First-principles data

an O vacancy with added N near the interface of amorphous HfO2 on amorphous In2O3 (1.3 Å into the amorphous In2O3 from interface 1) was studied in HSE06 (remark: one site in one model; shallow levels aren't counted; includes a wider rearrangement of the stack), where its only stable charge state within the gap of amorphous In2O3 equals 4 e.